Task: estimate the r2SCAN result for Sn on Ga's site next to a vacancy of O in beta-Ga2O3 (C2/m) (on the Ga site with 4 O neighbours at a mean 1.84 Å and the O site with 3 Ga neighbours at a mean 1.91 Å, net spin 1 μB at charge +2 and 0 μB at charge +1, in a metastable form at charge +2) (remark: one charge is never the lowest (negative U); the pair isn't bound at some charges; this method missed its lab check).
Answer: (2+/1+) CTL above the VBM 0.35 eV and (2+/1+) CTL below the CBM 2.67 eV

Measurements on InSb (F-43m) find a defect level above the valence band of 0.03 eV (for Ag, acceptor, one of two Ag levels). Measurements on InSb (zincblende, F-43m) find a defect level above the valence band of 56 meV (for Ag, acceptor).
Q: What does r2SCAN+rVV10 with HSE06 band edges give for Ag on In's site in zinc-blende InSb (F-43m) (remark: an unsure finite-size correction; spin-orbit coupling matters here, and is left out; less sure for a partly filled d or f shell; may be too deep; a charge may not be stable; only probably shallow; this method missed its lab check)?
A: The (0/1-) CTL above the VBM is 0.12 eV and the (0/1-) CTL below the CBM is 0.24 eV.

Task: estimate the HSE06 result for a complex of F incorporated on the O sublattice and a vacancy on the Zr sublattice (FO–VZr) in tetragonal ZrSiO4 (I41/amd) (most stable geometry for each charge state) (remark: not checked against measurements).
Answer: (1-/3-) CTL above the VBM 1.89 eV, pressure coefficient of ε(-1/-3) − E_V 15 meV/GPa and pressure coefficient of the energy separation from the (-1/-3) level up to the CBM 13 meV/GPa

Q: What does DD-RSH-CAM give for Pt on Al's site in GaAlSb2 (P-4m2) (an ordered alloy) (remark: spin-orbit coupling matters here, and is left out; may be too deep; less sure for a partly filled d or f shell; a charge may not be stable)?
A: The (1-/2-) CTL above the VBM is 0.96 eV and the (1-/2-) CTL below the CBM is 0.20 eV.

Task: estimate the DD-r2SCAN result for a complex of La incorporated on the Zr sublattice and W incorporated on the Hf sublattice (LaZr–WHf) in HfZrO4 (Pc) (alloy with ordered site occupancies, energetically preferred defect structure taken separately for each charge) (remark: not checked against measurements).
Answer: (0/1-) CTL above the VBM 4.04 eV, pressure coefficient of ε(0/-1) − E_V 15 meV/GPa and pressure coefficient of the energy separation from the (0/-1) level up to the CBM -1 meV/GPa

Q: What does HISS give for a complex of a substitutional As atom and a substitutional P atom (AsGe–PGe) in diamond-cubic Ge (Fd-3m) (μ_tot(q = +1) = 1 μB, μ_tot(q = 0) = 0 μB, q = 0 in a metastable atomic configuration) (remark: the pair isn't bound at some charges; this method missed its lab check)?
A: The (1+/0) CTL above the VBM is 0.58 eV and the (1+/0) CTL below the CBM is 0.48 eV.

Q: What does DD-RSH-CAM give for Nb incorporated on the Al sublattice (NbAl) in monoclinic InAl7N8 (Cm) (chemically ordered alloy, 4b site, 4 N neighbors, mean bond length 1.90 Å) (remark: less sure for a partly filled d or f shell; a charge may not be stable)?
A: The (0/1-) CTL above the VBM is 5.16 eV and the (0/1-) CTL below the CBM is 0.06 eV.

Q: What does HSE06 give for a complex of P incorporated on the Si sublattice and the O interstitial (P_Si–O_i) in β-Si3N4 (P63/m) (μ_tot(q = +1) = 0 μB, μ_tot(q = 0) = 1 μB, q = +1 in a metastable atomic configuration) (remark: it has rearranged away from the named sites; the pair isn't bound at some charges)?
A: The (1+/0) CTL above the VBM is 0.53 eV and the (1+/0) CTL below the CBM is 5.24 eV.

Q: What does HSE06 give for Sb incorporated on the Se sublattice (SbSe) in tetragonal MgZnSe2 (P-4m2) (alloy with an ordered atomic arrangement) (remark: a charge may not be stable; the host's gap may be too narrow; not checked against measurements)?
A: The (3+/2+) CTL above the VBM is 0.35 eV, the (3+/2+) CTL below the CBM is 2.59 eV, the (2+/1+) CTL above the VBM is 0.39 eV and the (2+/1+) CTL below the CBM is 2.55 eV.

Q: What does r2SCAN give for Au interstitial in a-La2O3 (averaged over cells with only the lowest-energy site of each counted) (remark: not checked against measurements; a learned potential made the glass; a charge between them is left out, as it didn't stay on the guest)?
A: The (3+/1+) CTL above the VBM is 0.57 eV.

Task: estimate the r2SCAN+rVV10 with HSE06 band edges result for Cd incorporated on the Sb sublattice (CdSb) in stibnite Sb2S3 (4c Wyckoff site, 6 S neighbors, mean distance 2.84 Å) (remark: this method missed its lab check).
Answer: (1+/1-) CTL above the VBM 0.47 eV and (1+/1-) CTL below the CBM 1.35 eV

Q: What does r2SCAN give for an extra Ni atom in phosphosilicate glass with one P to eight Si (mean over cells' lowest sites) (remark: not checked against measurements; the glass is a bond-switching model)?
A: The (2+/1+) CTL above the VBM is 1.56 eV, the (1+/0) CTL above the VBM is 3.36 eV and the (0/1-) CTL above the VBM is 3.97 eV.